Task: estimate the rev-vdW-DF2 result for the reaction Zn(C2H5)2(g) + MoO2Cl2(g) → Mo(s) + ZnCl2(g) + C2H6(g) + 2 CO(g) + 2 H2(g) (remark: this method missed its lab check, putting depositions too far uphill).
Answer: electronic reaction energy 2.19 eV, reaction free energy with each gas at 1 bar (200 °C) -0.69 eV, reaction free energy with each gas at 1 bar (300 °C) -1.20 eV and reaction free energy with each gas at 1 bar (400 °C) -1.70 eV

Q: What does RPBE//rev-vdW-DF2 give for the reaction Co(iPr-dad)2(g) + 3/2 Al(CH3)2Cl(g) → CoAl(s) + 1/2 AlCl3(g) + 23/6 CH3CHCH2(g) + 4 HCN(g) + 7/2 CH4(g) (iPr-dad: 1,4-diisopropyl-1,4-diazabutadiene) (remark: this method missed its lab check, putting depositions too far uphill)?
A: The electronic reaction energy is 1.89 eV, the reaction free energy with each gas at 1 bar (200 °C) is -5.73 eV, the reaction free energy with each gas at 1 bar (300 °C) is -7.15 eV and the reaction free energy with each gas at 1 bar (400 °C) is -8.57 eV.

Q: What does RPBE//rev-vdW-DF2 give for the reaction RuH2(PF3)4(g) + 4 O3(g) → Ru(s) + 4 POF3(g) + H2(g) + 4 O2(g) (remark: this method missed its lab check, putting depositions too far uphill)?
A: The electronic reaction energy is -14.55 eV, the reaction free energy with each gas at 1 bar (200 °C) is -17.06 eV, the reaction free energy with each gas at 1 bar (300 °C) is -17.58 eV and the reaction free energy with each gas at 1 bar (400 °C) is -18.08 eV.

Q: What does optB88-vdW//rev-vdW-DF2 give for the reaction Rh(CH2CHCH2)(CO)2(g) → Rh(s) + 3/2 C2H2(g) + 2 CO(g) + H2(g) (remark: this method missed its lab check, putting depositions too far uphill)?
A: The electronic reaction energy is 4.47 eV, the reaction free energy with each gas at 1 bar (200 °C) is 1.76 eV, the reaction free energy with each gas at 1 bar (300 °C) is 1.28 eV and the reaction free energy with each gas at 1 bar (400 °C) is 0.80 eV.

Q: What does r2SCAN+rVV10//rev-vdW-DF2 give for conversion of one IrF6(g) with 3 CH3CH(CH3)OH(g) to Ir(s), releasing 3 CH3C(CH2)OH(g) and 6 HF(g) (remark: this method missed its lab check, putting depositions too far uphill)?
A: The electronic reaction energy is -1.85 eV, the reaction free energy with each gas at 1 bar (200 °C) is -5.65 eV, the reaction free energy with each gas at 1 bar (300 °C) is -6.38 eV and the reaction free energy with each gas at 1 bar (400 °C) is -7.11 eV.

Task: estimate the optB88-vdW//rev-vdW-DF2 result for the reaction Ti(N(CH3)2)4(g) + 2 SiH3CH3(g) → TiSi2(s) + 4 CH3NCH2(g) + 4 H2(g) + 2 CH4(g) (remark: this method missed its lab check, putting depositions too far uphill).
Answer: electronic reaction energy 4.56 eV, reaction free energy with each gas at 1 bar (200 °C) -0.34 eV, reaction free energy with each gas at 1 bar (300 °C) -1.22 eV and reaction free energy with each gas at 1 bar (400 °C) -2.11 eV

Q: What does r2SCAN+rVV10//rev-vdW-DF2 give for the reaction NbF5(g) + 13/4 SiH2Cl2(g) → NbSi2(s) + 5/4 SiF4(g) + 13/2 HCl(g), per NbF5 consumed (remark: this method missed its lab check, putting depositions too far uphill)?
A: The electronic reaction energy is 1.43 eV, the reaction free energy with each gas at 1 bar (200 °C) is -0.42 eV, the reaction free energy with each gas at 1 bar (300 °C) is -0.78 eV and the reaction free energy with each gas at 1 bar (400 °C) is -1.15 eV.

Task: estimate the r2SCAN+rVV10//rev-vdW-DF2 result for the reaction Ti(N(CH3)2)3Cp(g) + 3 Al(CH3)3(g) → Al3Ti(s) + 3 CH3NCH2(g) + 7 C2H4(g) + 7/2 H2(g) (remark: this method missed its lab check, putting depositions too far uphill).
Answer: electronic reaction energy 9.82 eV, reaction free energy with each gas at 1 bar (200 °C) 3.28 eV, reaction free energy with each gas at 1 bar (300 °C) 2.10 eV and reaction free energy with each gas at 1 bar (400 °C) 0.94 eV